Simulation summary

Compound	Space group	Theory	Result
FeRh4Zn2Ge	P4/mmm	DFT (r2SCAN)	average Bader volume of Fe 10.2 Å3; average Bader volume of Rh 15.9 Å3; average Bader volume of Zn 10.2 Å3; average Bader volume of Ge 12.1 Å3
TaCu4Zn5	P4/mmm	DFT (r2SCAN)	hyperbolic bandwidth 0.00 eV; ⟨ε_2^inter⟩ (800–2500 nm) 44
TaS4	C2/c	r2SCAN+rVV10	Ta 5d orbital occupancy per atom 3.9; S 3p orbital occupancy per atom 4.2; S 3p-band center vs. VBM (occupied states) -4.61 eV
Zn5PdTi4	P4/mmm	DFT (r2SCAN)	principal EFG component V_zz at the Pd site -1.28 ×10²¹ V/m²; asymmetry parameter of the electric field gradient at Pd 0.00; size of the Pd NMR quadrupolar coupling C_Q 20.5 MHz; maximum palladium nuclear quadrupole resonance (NQR) frequency 6.14 MHz
Mn2TiP12	C2/c	DFT (r2SCAN)	incompressibility 127 GPa
PaRbCs2O4	P2/m	DFT (r2SCAN)	calculated energy band gap 2.5 eV
C20H12N2O2	P-1	r2SCAN+rVV10 shifted to the HSE06 gap	n(0) 2.08; ε_∞ 4.33; n at 589 nm 2.62; long-wavelength birefringence 0.839; birefringence at 589 nm 1.699; direct absorption onset at α = 1 μm⁻¹ 2.02 eV
C22H34MnN6O12	P-1	r2SCAN+rVV10	calculated smallest valence-to-conduction band separation at the same k-point 1.15 eV
Ga2CuPd3	Ibam	DFT (r2SCAN)	Pd 4d orbital occupancy per atom 9.3; DOS-weighted average of E − E_F over occupied Pd 4d states -3.08 eV; Cu 3d orbital occupancy per atom 9.7; DOS-weighted average of E − E_F over occupied Cu 3d states -2.84 eV; Ga 4s orbital occupancy per atom 1.2; DOS-weighted average of E − E_F over occupied Ga 4s states -6.85 eV
Pt2La5Sb	I4/mcm	DFT (r2SCAN)	La 5d partial density of states at the Fermi level per eV per La atom 0.93; La 4f partial density of states at the Fermi level per eV per La atom 0.10; Pt 5d partial density of states at the Fermi level per eV per Pt atom 0.15; Sb 5s partial density of states at the Fermi level per eV per Sb atom 0.030; Sb 5p partial density of states at the Fermi level per eV per Sb atom 0.18
Na2OsF6	P-31m	DFT (r2SCAN)	average Bader volume of Na 8.1 Å3; average Bader volume of Os 12.2 Å3; average Bader volume of F 14.9 Å3
PtNiV6	Pm-3	DFT (r2SCAN)	C11 399 GPa; C12 109 GPa; C44 86.8 GPa
OsPb2F8	P-1	r2SCAN+rVV10	effective DOS N_v (T = 300 K) 2.1e+21 cm^-3; valence-band separation E_v1 − E_v2 within the VBM spin channel 0.60 eV
Ti2ZrCaO7	P-1	DFT (r2SCAN)	m_h* at 7° from [011] 4.5 m₀; hole effective mass at 14 degrees from the direction perpendicular to the bc plane 6.0 m₀; m_h* at 23° from [01−1] 7.7 m₀
C16H17NO2S	P-1	r2SCAN+rVV10	C 2p orbital occupancy per atom 2.9; C 2p-band center vs. VBM (occupied states) -4.13 eV; H 1s orbital occupancy per atom 0.7; H 1s-band center vs. VBM (occupied states) -5.03 eV; O 2p orbital occupancy per atom 4.8; O 2p-band center vs. VBM (occupied states) -3.39 eV
Al2CeGe2	P-3m1	DFT (r2SCAN)	plasma frequency ω_p 3.84 eV; root mean square (RMS) electron velocity on the Fermi surface 5.37 ×10⁵ m/s; λ × ρ_0 18.8 ×10⁻¹⁶ Ω m²; ω_p,min 1.76 eV; maximum Drude plasma frequency 4.53 eV; figure of merit ρλ along the optimal transport axis 13.8 ×10⁻¹⁶ Ω m²